Computed values

1. anatase titanium dioxide (space group I4$_1$/amd, tetragonal), +1% biaxial strain in the (001) plane: GFN1-xTB (tight binding) (remark: doubtful) electron effective mass 1.08 m_e; vs lab value: unstrained TiO2 (anatase, I41/amd): electron mass 1 m_e (smallest effective mass, slightly oxygen-deficient)
2. Zn$_2$HgSSe$_2$ (space group I-4m2, tetragonal): DFT-PBEsol K$_0$ 64 GPa
3. ordered Ga$_{0.25}$Sc$_{0.25}$Al$_{0.5}$N (space group R-3m, rhombohedral): DFT-PBEsol cell volume per atom 9.3 A^3/atom
4. CsCl-type cobalt aluminide, -1.5% biaxial strain in the (001) plane: DFT-PBEsol theoretical density 6.443 g/cm^3, mean NN distance 2.432 Å, smallest first-neighbour distance of cobalt 2.432 Å, distance from Co to its farthest first-shell neighbor 2.432 Å, lattice strain perpendicular to the (001) planes 1.495 %; vs lab value: unstrained CoAl (Pm-3m): density 6.04 g/cm³ (given as specific gravity)